Calculated properties

When a complex of a Sc-for-Si substitution and a vanadium-for-Si substitution in 4H-CSi (Si_k–Si_k site pair, M(q = +1) = 1 μ_B, M(q = 0) = 0 μ_B, with the q = 0 state metastable) is calculated with DFT (r2SCAN) (remark: one charge would lose its carrier to a band; from an extrapolated curve; such values missed their lab check), the reorganization energy in charge state +1, from the optimized geometry of charge state 0 is 0.17 eV and the Huang–Rhys factor for lattice relaxation after the charge-state change 0 → +1, evaluated in charge state +1 is 3.1.